Calculated properties

At the DFT-r2SCAN level, LuMg2S3 in C2/m shows a net magnetic moment μ of 0.00 μB/atom.